At the BEEF-vdW level, an YZrZn₂(110) slab (Fm3̄m, No. 225) (7.2 Å film) shows an E_vac − EF of 3.85 eV. At the r2SCAN level, the point defect Ni_Rh in TaRhCo₂ (P4/mmm, No. 123) (12.5% Ni) shows a density of states within about 0.4 eV of the Fermi energy of 0.771 states/eV per atom. According to r2SCAN+rVV10, the point defect Sn_Sc in delafossite ScCuO₂ (R3̄m, No. 166) (1 in 13) has a total spin moment ms of the cell of 1 Bohr magnetons and a maximum site-projected spin moment of 0.208 Bohr magnetons. At the r2SCAN+SOC level, the neutral point defect Pt_Zr in Zr₂PtPdGa₂ (P6̄m2, No. 187) (36-atom cell, from the pure elements) (remark: doubtful: it includes the strain energy of another functional's geometry) shows a defect formation energy of 1.09 eV. According to r2SCAN, a (101̄0)-oriented slab of Au₅Al (about 13 Å thick ({11-20} on the underlying hexagonal axes)) (remark: doubtful) has an E_vac − EF of 4.99 eV. At the r2SCAN level, Ge substituting for Si in NbNiSi (P4/nmm) (1 in 8) shows an a-axis lattice constant of 3.561 angstrom, a unit cell dimension c of 6.425 angstrom, an avg. dopant–NN distance (4 neighbors) of 2.360 angstrom and a relative change in volume per atom of 0.720 %. According to PBEsol+DMFT, WCo₂Al (P4/mmm, No. 123) has a maximum PM-phase persistent d-shell moment of 0.153 Bohr magnetons, a max. d-shell μ_inst of 1.391 Bohr magnetons and a quasiparticle mass enhancement of 1.335. At the PBEsol level, the (100) surface of SrAuGa2Sn (Imm2) (8.7 Å film) shows a surface energy σ of 0.79 J m⁻². At the r2SCAN level, a (111)-oriented slab of VPd₃ (about 11 Å thick, with Zn for the outermost Pd) shows a net magnetization of 0.59 μ_B/atom. At the HSE06 level, an AuAg₆Zn₂(001) slab (C2/m, No. 12) (9.5 Å film) (remark: doubtful: it includes the strain energy of another functional's geometry) shows a surface energy σ of 0.87 J m⁻². At the PET-OMat-S (machine-learned potential) level, Mn₂FeCo₅Ni₁₂ (Pm, No. 6) shows a VRH shear modulus G of 86.06 GPa, a Young's modulus (Voigt–Reuss–Hill average) of 222.9 GPa, a highest Γ-point phonon frequency of the simulation cell of 292.1 1/cm, an alloy formation enthalpy from the P21/m parent compounds MnFe₃Ni₆ and MnCo₃Ni₆ of -3.793 meV per atom, a VRH Poisson's ratio of 0.295 and a polycrystalline longitudinal elastic wave velocity vl of 5.826 km/s. According to r2SCAN+rVV10, Bi3GaS3Te2Se (Pm) has an atomic volume of 28.7 Å^3/atom.